Calculated properties

An In atom (bonded to 6 O at 2.11 to 2.30 Å) in non-crystalline In-Zn oxide of metal composition In:Zn = 1:1 (defect-free, quenched sample 6) was studied in r²SCAN (remark: such values missed their lab check, which had only other elements; a learned potential made the glass), where its ¹¹⁵In NQCC (C_Q) equals 199 MHz and its EFG tensor asymmetry equals 0.45.
Within r²SCAN, InAs in F-43m (in compression along [110], other stresses relaxed) is found to have a compressive load per unit instantaneous area at 0.8% axial shortening of 0.63 GPa, a compressive load per unit instantaneous area at 2% axial shortening of 1.61 GPa, a compressive load per unit instantaneous area at 4% axial shortening of 3.37 GPa, a compressive load per unit instantaneous area at 6% axial shortening of 5.29 GPa, a compressive load per unit instantaneous area at 8% axial shortening of 7.30 GPa and a compressive load per unit instantaneous area at 10% axial shortening of 9.47 GPa.
Within PBEsol on r2SCAN+rVV10 geometries, perovskite CaTiO3 with 1 Ba for Ca and 1 Zr for Ti in 8 formula units (one quasi-random cell, stress-free, space group P1, pseudocubic axes a ≤ b ≤ c) (remark: not checked against measurements) is found to have an average BEC of Ti along a of 6.56 e, a bb component of the Born effective charge tensor averaged over Ti sites of 6.03 e, a mean titanium Born dynamical charge along c of 5.78 e, an average BEC of Zr along a of 6.23 e, a bb component of the Born effective charge tensor averaged over Zr sites of 6.33 e and a mean zirconium Born dynamical charge along c of 6.21 e.
an O vacancy with 2 H atoms added near the interface between orthorhombic Hf0.5Zr0.5O2(100) and amorphous SiO2 (0.6 Å into the amorphous SiO2 from interface 1) was studied in HSE06 (remark: one site in one model; includes a wider rearrangement of the stack; not checked against measurements), where its Eb relative to 2 free H atoms (positive if bound), at fixed charge q = +2 equals 4.27 eV.
Zr on Al's site in AuAl2 in Fm-3m was studied in r²SCAN (remark: not checked against measurements), where its Zr impurity formation energy, referenced to bulk Zr and bulk Al equals 0.61 eV.
Within HSE06, a complex of a beryllium-for-gallium substitution and a tin-for-gallium substitution (Be_Ga–Sn_Ga) in β-Ga2O3 (charge +1, spin 1/2, on the Ga site with 4 O at a mean 1.84 Å and the Ga site with 6 O at a mean 2.00 Å, about Cs symmetry, nucleus: O with 1 Be at 1.59 Å and 2 Ga at 1.83 to 1.94 Å, 2.68 Å from the atom with the most spin, mean of 2 alike) is found to have a p-projected spin magnetization within the atom's PAW sphere of 0.021 electrons.
A complex of a magnesium-for-gallium substitution and a missing gallium atom (Mg_Ga–v_Ga) in GaN (net spin 3 μB at charge -1 and 2 μB at charge -2) was studied in HISS (remark: the spin is unsure; the pair isn't bound at some charges; such values missed their lab check), where its photon energy of vertical emission on electron capture at charge -1, if radiative equals 1.23 eV, its vertical photoionisation energy for electron release from charge state -2 equals 2.64 eV, its vertical emission energy for radiative capture of a hole by the defect in charge state -2 equals 1.42 eV and its vertical optical ionization energy, hole to the valence band, initial charge state -1 equals 2.82 eV.
Within LAK on r2SCAN geometries, an O atom (bonded to 1 In and 2 Ga; 2.87 Å from the defect) at interstitial H (charge +1; as a hydroxyl; nearest metals Ga at 2.5 Å, In at 2.6 Å, Ga at 2.6 Å, In at 2.6 Å and Ga at 2.7 Å) in non-crystalline In-Ga oxide of metal composition In:Ga = 1:5 (remark: such values missed their lab check; a learned potential made the glass) is found to have a ¹⁷O C_Q of 5.65 MHz.